Relaxed structures from a DFT study of the etch step (*O)2SiF2 + HF(g) + NH3(g) → (*O)SiF3 + *OH + NH3(g) (HF breaking the Si-O back bond, with NH3 as the proton's relay) on α-quartz SiO2(0001) with 9.7 F per nm²

They can include metastable forms, forms that only their symmetry keeps from distorting, and reference structures, such as a clean host or a free molecule. Many lattices were held, and may come from another functional. Learned potentials proposed many of the starting structures, and made any amorphous part.

A slab (15 F, 18 H, 1 N, 70 O and 35 Si atoms), relaxed in r2SCAN+rVV10 with the first 56 atoms held:
139
Lattice="12.8783 0 0 -6.4392 11.153 0 0 0 27.5" pbc="T T F"
O 4.898 0.035 6
H 0.004 0.703 6.009
O 0.299 1.628 6
H 8.283 2.296 6.009
O 8.578 3.221 6
H 3.683 3.89 6.009
O 3.978 4.815 6
H -0.916 5.483 6.009
O -0.621 6.408 6
H 7.363 7.076 6.009
O 7.658 8.001 6
H 2.764 8.669 6.009
O 3.058 9.595 6
H -1.836 10.263 6.009
H 6.634 0.006 6.192
H 2.035 1.599 6.192
H 10.314 3.192 6.192
H 5.714 4.786 6.192
H 1.115 6.379 6.192
H -3.484 7.972 6.192
H 4.794 9.565 6.192
O 7.541 0.274 6.441
O 2.942 1.867 6.441
O -1.658 3.46 6.441
O 6.621 5.053 6.441
O 2.022 6.647 6.441
O -2.578 8.24 6.441
O 5.701 9.833 6.441
Si 4.106 0.968 7.098
Si -0.493 2.562 7.098
Si 7.786 4.155 7.098
Si 3.187 5.748 7.098
Si -1.413 7.341 7.098
Si 6.866 8.935 7.098
Si 2.267 10.528 7.098
O 9.677 0.513 7.697
O 5.077 2.107 7.697
O 0.478 3.7 7.697
O 8.757 5.293 7.697
O 4.157 6.887 7.697
O -0.442 8.48 7.697
O -5.042 10.073 7.697
O -0.869 1.538 8.291
O 7.41 3.131 8.291
O 2.81 4.724 8.291
O -1.789 6.317 8.291
O 6.49 7.911 8.291
O 1.891 9.504 8.291
O -2.709 11.097 8.291
Si 10.744 0.739 8.89
Si 6.144 2.333 8.89
Si 1.545 3.926 8.89
Si -3.054 5.519 8.89
Si 5.225 7.113 8.89
Si 0.625 8.706 8.89
Si -3.974 10.299 8.89
O 6.631 0.918 9.494
O 2.038 2.513 9.489
O 10.319 4.105 9.488
O 5.72 5.696 9.482
O 1.12 7.29 9.481
O -3.483 8.882 9.477
O 4.81 10.482 9.481
O 10.042 1.574 10.088
O 5.45 3.168 10.089
O 0.853 4.76 10.091
O 9.124 6.352 10.086
O 4.541 7.953 10.093
O -0.07 9.533 10.091
O -4.677 11.135 10.08
Si 1.711 1.473 10.686
Si 9.994 3.071 10.686
Si 5.398 4.665 10.681
Si 0.802 6.259 10.683
Si -3.805 7.854 10.686
Si 4.516 9.453 10.696
Si -0.139 11.029 10.687
O 4.828 0.118 11.295
O 0.24 1.743 11.292
O 8.531 3.337 11.313
O 3.934 4.928 11.305
O -0.652 6.51 11.324
O 7.619 8.111 11.319
O 3.04 9.724 11.303
O -2.677 8.048 11.824
O 7.396 0.071 11.864
O 2.796 1.678 11.865
O -1.796 3.267 11.867
O 6.484 4.861 11.865
O 1.898 6.467 11.854
O 5.61 9.67 11.858
Si 4.066 0.902 12.49
Si -0.493 2.548 12.481
Si 7.791 4.163 12.488
Si 3.208 5.773 12.475
Si -1.403 7.345 12.489
Si 6.946 9.005 12.508
Si 2.28 10.532 12.474
O 9.667 0.534 13.094
O 5.071 2.049 13.077
O 0.491 3.682 13.092
O 8.758 5.285 13.123
O 4.179 6.903 13.082
O -0.429 8.476 13.114
O -4.942 10.113 13.076
O -0.872 1.553 13.692
O 7.389 3.146 13.688
O 2.812 4.77 13.687
O -1.788 6.338 13.693
O 6.485 7.99 13.694
O 1.908 9.519 13.676
O -2.741 11.09 13.702
Si 10.796 0.659 14.236
Si 6.211 2.199 14.183
Si 1.592 3.9 14.228
Si -2.98 5.432 14.249
Si 5.307 7.069 14.222
Si 0.713 8.616 14.236
F -3.688 8.516 14.379
Si -3.867 10.118 14.416
F 6.796 0.811 14.641
F 10.488 4.011 14.61
F 5.873 5.646 14.616
F 1.288 7.197 14.619
F 4.885 10.391 14.649
F 2.184 2.513 14.73
F -4.942 10.888 15.358
F 10.177 1.3 15.527
F 5.554 2.784 15.512
F 0.954 4.531 15.515
F 4.651 7.64 15.528
F 9.296 5.991 15.58
F 0.132 9.228 15.555
F -2.833 10.066 15.832
H 3.63 0.207 16.475
H 2.626 1.557 16.473
H 4.263 1.818 16.538
N 3.505 1.212 16.862
H 3.465 1.205 17.876

A slab (14 F, 14 H, 70 O and 35 Si atoms), relaxed in r2SCAN+rVV10 with the first 56 atoms held:
133
Lattice="12.8783 0 0 -6.4392 11.153 0 0 0 27.5" pbc="T T F"
O 4.898 0.035 6
H 0.004 0.703 6.009
O 0.299 1.628 6
H 8.283 2.296 6.009
O 8.578 3.221 6
H 3.683 3.89 6.009
O 3.978 4.815 6
H -0.916 5.483 6.009
O -0.621 6.408 6
H 7.363 7.076 6.009
O 7.658 8.001 6
H 2.764 8.669 6.009
O 3.058 9.595 6
H -1.836 10.263 6.009
H 6.634 0.006 6.192
H 2.035 1.599 6.192
H 10.314 3.192 6.192
H 5.714 4.786 6.192
H 1.115 6.379 6.192
H -3.484 7.972 6.192
H 4.794 9.565 6.192
O 7.541 0.274 6.441
O 2.942 1.867 6.441
O -1.658 3.46 6.441
O 6.621 5.053 6.441
O 2.022 6.647 6.441
O -2.578 8.24 6.441
O 5.701 9.833 6.441
Si 4.106 0.968 7.098
Si -0.493 2.562 7.098
Si 7.786 4.155 7.098
Si 3.187 5.748 7.098
Si -1.413 7.341 7.098
Si 6.866 8.935 7.098
Si 2.267 10.528 7.098
O 9.677 0.513 7.697
O 5.077 2.107 7.697
O 0.478 3.7 7.697
O 8.757 5.293 7.697
O 4.157 6.887 7.697
O -0.442 8.48 7.697
O -5.042 10.073 7.697
O -0.869 1.538 8.291
O 7.41 3.131 8.291
O 2.81 4.724 8.291
O -1.789 6.317 8.291
O 6.49 7.911 8.291
O 1.891 9.504 8.291
O -2.709 11.097 8.291
Si 10.744 0.739 8.89
Si 6.144 2.333 8.89
Si 1.545 3.926 8.89
Si -3.054 5.519 8.89
Si 5.225 7.113 8.89
Si 0.625 8.706 8.89
Si -3.974 10.299 8.89
O 6.64 0.92 9.489
O 2.043 2.514 9.489
O 10.32 4.106 9.488
O 5.722 5.7 9.488
O 1.122 7.293 9.486
O -3.479 8.886 9.489
O 4.802 10.48 9.487
O 10.047 1.574 10.088
O 5.448 3.168 10.087
O 0.847 4.761 10.087
O 9.127 6.354 10.088
O 4.526 7.948 10.086
O -0.072 9.54 10.088
O -4.672 11.134 10.087
Si 1.716 1.477 10.687
Si 9.997 3.071 10.687
Si 5.398 4.664 10.687
Si 0.798 6.258 10.686
Si -3.804 7.851 10.688
Si 4.475 9.445 10.685
Si -0.126 11.036 10.687
O 4.846 0.145 11.301
O 0.249 1.74 11.3
O 8.532 3.334 11.305
O 3.931 4.927 11.303
O -0.667 6.525 11.304
O 7.608 8.113 11.305
O 3.009 9.712 11.299
O 7.402 0.079 11.867
O 2.805 1.671 11.867
O -1.789 3.269 11.863
O 6.489 4.861 11.863
O 1.89 6.454 11.861
O -2.713 8.047 11.865
O 5.565 9.639 11.864
Si 4.113 0.966 12.489
Si -0.483 2.562 12.487
Si 7.796 4.155 12.489
Si 3.198 5.75 12.487
Si -1.404 7.345 12.488
Si 6.873 8.938 12.488
Si 2.274 10.531 12.487
O 9.688 0.514 13.091
O 5.093 2.1 13.089
O 0.498 3.693 13.09
O 8.773 5.289 13.094
O 4.177 6.884 13.087
O -0.43 8.482 13.093
O -5.028 10.074 13.088
O -0.866 1.554 13.688
O 7.412 3.149 13.69
O 2.816 4.747 13.691
O -1.784 6.338 13.689
O 6.492 7.939 13.696
O 1.897 9.521 13.687
O -2.705 11.113 13.692
Si 10.806 0.66 14.242
Si 6.208 2.251 14.243
Si 1.614 3.844 14.242
Si -2.982 5.433 14.24
Si 5.291 7.031 14.241
Si 0.695 8.62 14.239
Si -3.914 10.221 14.243
F 6.775 0.84 14.648
F 2.187 2.434 14.643
F 10.47 4.018 14.626
F 5.867 5.62 14.635
F 1.263 7.202 14.624
F -3.353 8.806 14.649
F 4.931 10.398 14.643
F 10.176 1.29 15.526
F 5.572 2.883 15.524
F 0.978 4.47 15.526
F 9.27 6.049 15.533
F 4.652 7.648 15.528
F 0.072 9.239 15.532
F -4.548 10.853 15.524
